delafossite LaCuO₂ (R3̄m), biaxially strained by -1.2% in the (0001) plane; r2SCAN meta-GGA; softest optical mode frequency at q = 0 (negative if unstable) 116.0 cm-1